DFT results

| formula | symmetry | theory | result |
|---|---|---|---|
| Ca2NiSn3 | Fmmm, No. 69 | r2SCAN | colour CIELAB (L*) 73; colour CIELAB (a*) 4; colour CIELAB (b*) 0.00; colour CIELAB (C*) 4 |
| K2LaInI6 | R3, No. 146 | r²SCAN+rVV10 | mean Bader charge (K) 0.84 e; mean Bader charge (La) 1.89 e; mean Bader charge (In) 0.66 e; mean Bader charge (I) -0.71 e |
| La2Co5Si4 | Fmmm, No. 69 | r2SCAN | states at the Fermi level per eV per atom of its element (La 5d) 0.59; states at the Fermi level per eV per atom of its element (La 4f) 0.075; states at the Fermi level per eV per atom of its element (Co 3d) 0.45; states at the Fermi level per eV per atom of its element (Si 3p) 0.27 |
| Ho6Mn23 | Fm-3m, No. 225 | r2SCAN | elastic constant (C11) 148 GPa; elastic constant (C12) 29.7 GPa; elastic constant (C44) 63.0 GPa |
| LiPm2IrO6 | P21/c | r2SCAN | sizes of spin moments without 4f moments (with spin-orbit coupling, Ir) 0.71 μB |
| RaLa2Mn2O7 | I4/mmm, No. 139 | r²SCAN+U | volume 13.7 Å³/atom |
| Tl4SF2 | Cmcm | r²SCAN+rVV10 | energy above hull 68 meV/atom; cohesive energy 3.23 eV/atom; density 8.69 g/cm³; formation energy with spin-orbit coupling -1.106 eV/atom |
| YAcNpO6 | P-31c, No. 163 | r²SCAN+U | formation energy -3.50 eV/atom |